hcp Ag [P63/mmc], -0.75% biaxial strain in the (11-20) plane by LDA -> mean density of states in a window of roughly ±0.2 eV centred on E_F 0.292 states/eV per atom, mean Fermi speed 12.92 10⁵ m/s
CdZn3O4 [Cm], +1% uniaxial strain along [100] by PBE -> effective mass of electrons 0.08 m_e
orthorhombic Zn₄Ca₃As₄ [Immm, No. 71], pressurized to 5 GPa by PBEsol -> mean density of states in a window of roughly ±0.4 eV centred on E_F 0.179 states/eV per atom
cubic ZrCu [Pm3̄m, No. 221], +1% uniaxial deformation along [110], cell otherwise fixed by LAK -> mean density of states in a window of roughly ±0.2 eV centred on E_F 1.477 states/eV per atom, mean Fermi speed 2.698 10⁵ m/s
tetragonal MoTaC₂ [P4/mmm, No. 123] by PBE -> mean density of states in a window of roughly ±0.2 eV centred on E_F 0.472 states/eV per atom, mean Fermi speed 6.733 10⁵ m/s
Zr2CN [P4/mmm], P4/mmm order with 22% unlike pairs by RPBE -> mean density of states in a window of roughly ±0.4 eV centred on E_F 0.259 states/eV per atom
monoclinic W₂VSi₆ [C2/m, No. 12] by PET-OMat-S (machine-learned potential) -> softest optical mode frequency at q = 0 (negative if unstable) 125.5 cm⁻¹
rhombohedral AlGaO₃ [R3m, No. 160], -1% isotropic strain within the (0001) plane by MACE-MPA-0 (machine-learned potential) -> energy relative to the unstrained structure 3.017 meV atom⁻¹, avg. in-plane stress (+ = tension) -4.953 GPa
monoclinic VTaO₅ [Pm, No. 6], pressurized to 3 GPa by PBEsol (remark: doubtful) -> effective mass of electrons 1.18 m_e
trigonal ZrHf₂BC₂ [P3m1, No. 156], under uniaxial strain of +1% in the [0001] direction by PBE -> a 3.308 Å, c lattice constant 8.398 Å, crystal density 10.08 g/cm^3, mean nearest-neighbor separation 2.345 Å, shortest C–neighbor distance in the first coordination shell 2.314 Å, largest C–ligand distance in the first coordination shell 2.344 Å
monoclinic Mo₄Te₃S₅ [Cm, No. 8] by LDA -> computed band-gap energy 0.5 eV
Sr2ZrGeS6 [P-3m1] by SevenNet-0 (machine-learned potential) -> softest optical mode frequency at q = 0 (negative if unstable) -95.38 cm⁻¹
tetragonal IrNa₄O₄ [I4/m, No. 87], pressurized to 10 GPa by PET-OMAD-S (machine-learned potential) (remark: without LO-TO splitting) -> highest-frequency Γ mode without LO–TO splitting 746 cm⁻¹
trigonal TiHf₂Se₆ [P3̄m1, No. 164] by PBEsol (remark: doubtful) -> mean density of states in a window of roughly ±0.2 eV centred on E_F 0.161 states/eV per atom
PtNi3SiGe3 [Pm], -2.4% uniaxial strain along [001], other dimensions held by PBE -> mean nearest-neighbor separation 2.368 Å, shortest Pt–neighbor distance in the first coordination shell 2.450 Å, largest Pt–ligand distance in the first coordination shell 2.885 Å
tetragonal TiHfSr₂O₆ [P4/mmm, No. 123], under uniaxial strain of -0.5% in the [100] direction by GLLB-SC -> effective mass of electrons 0.90 m_e
W₂Se₃Te, nanosheet, biaxial in-plane strain ε = +0.8% by LDA (remark: doubtful) -> electron affinity 3.5 eV
MgMn2Te3 [P-3m1] by PBE -> maximum site-projected spin moment 4.219 Bohr magnetons
MnTa2O6 [P42/mnm] by r2SCAN -> maximum site-projected spin moment 4.520 Bohr magnetons
tetragonal GaInN₂ [P4/mmm, No. 123] by PBEsol -> B_0 193 GPa
orthorhombic Al₃Cu₂Ir [Cmmm, No. 65], +3.6% isotropic strain within the (001) plane by PET-OMAD-S (machine-learned potential) -> energy relative to the unstrained structure 16.04 meV atom⁻¹, avg. in-plane stress (+ = tension) 5.589 GPa
tetragonal TiAl₂BaO₆ [P4/mmm, No. 123], at the lattice parameters of SrAl₂TiO₆ by r2SCAN -> direction-averaged hole mass m_h (harmonic mean) 1.750 m_e
MgCuO2 [Pmn21] by MACE-MPA-0 (machine-learned potential) (remark: without LO-TO splitting) -> highest-frequency Γ mode without LO–TO splitting 523 cm⁻¹
trigonal Ga₃PAs₂ [P3m1, No. 156] by GFN1-xTB (tight binding) -> C44 28.47 GPa, ν_H 0.278, Vickers hardness (empirical model) 4.770 GPa, polycrystalline longitudinal sound velocity 4.729 km/s, aggregate shear-wave velocity V_S 2.621 km/s, Debye temperature derived from elastic moduli 303.6 K
tetragonal Bi₃Sr₂Rb₅ [I4/mmm, No. 139] by PBEsol -> ΔH_f -0.5 eV per atom
tetragonal WSi₂, -0.5% isotropic strain within the (001) plane by LDA -> mean density of states in a window of roughly ±0.2 eV centred on E_F 0.089 states/eV per atom
PI3 [R-3], -1% uniaxial strain along [1-100] by LDA (remark: doubtful: this method may have relaxed the cell to another structure than the given one) -> average volume per atom 33 Å3/atom
orthorhombic V₂Cl [C222, No. 21] by PBE -> mean density of states in a window of roughly ±0.2 eV centred on E_F 1.058 states/eV per atom, mean Fermi speed 2.227 10⁵ m/s
orthorhombic In₄P₃As [Pmm2, No. 25] by r2SCAN -> softest optical mode frequency at q = 0 (negative if unstable) 55.76 cm⁻¹
SiGeC14 [Imm2], +1.5% biaxial strain in the (001) plane by GFN1-xTB (tight binding) -> computed band-gap energy 3.0 eV
Ge₄SSeTe₂, nanosheet, biaxial in-plane strain ε = +2% by HSE06@PBE -> electron affinity 3.6 eV
tetragonal NbTa₅Sb₂ [P4̄m2, No. 115], +2% isotropic strain within the (001) plane by r2SCAN -> a 5.386 Å, c lattice constant 5.211 Å, crystal density 13.63 g/cm^3, mean nearest-neighbor separation 2.724 Å, shortest Sb–neighbor distance in the first coordination shell 2.936 Å, largest Sb–ligand distance in the first coordination shell 3.007 Å